Computed values

formula; system; functional; remark; result
monoclinic HfO2; C_O–Li_i pair, charge +1, on the O site with 4 Hf at 2.14 to 2.25 Å; r2SCAN meta-GGA; such values missed their lab check; "initial-state O 1s binding-energy shift from the perfect crystal (one atom 1.5 Å from the defect's centre) 1.76 eV; initial-state O 1s binding-energy shift from the perfect crystal (one atom 2.1 Å from the defect's centre) 0.15 eV; initial-state O 1s binding-energy shift from the perfect crystal (one atom 2.3 Å from the defect's centre) 0.26 eV; initial-state O 1s binding-energy shift from the perfect crystal (one atom 2.8 Å from the defect's centre) 0.30 eV; initial-state O 1s binding-energy shift from the perfect crystal (one atom 3.0 Å from the defect's centre, the lower in value of 2 sorts there) 0.25 eV; initial-state O 1s binding-energy shift from the perfect crystal (one atom 3.0 Å from the defect's centre, the higher in value of 2 sorts there) 0.35 eV"
monoclinic ZrO2; Ti_Zr–Y_Zr pair, charge -1; r2SCAN meta-GGA; such values missed their lab check; "initial-state O 1s binding-energy shift from the perfect crystal (one atom 0.7 Å from the defect's centre) 0.07 eV; initial-state O 1s binding-energy shift from the perfect crystal (one atom 2.3 Å from the defect's centre) 0.02 eV; initial-state O 1s binding-energy shift from the perfect crystal (one atom 2.4 Å from the defect's centre) 0.09 eV; initial-state O 1s binding-energy shift from the perfect crystal (one atom 2.5 Å from the defect's centre) -0.34 eV; initial-state O 1s binding-energy shift from the perfect crystal (one atom 3.0 Å from the defect's centre, the lower in value of 2 sorts there) -0.51 eV; initial-state O 1s binding-energy shift from the perfect crystal (one atom 3.0 Å from the defect's centre, the higher in value of 2 sorts there) -0.25 eV"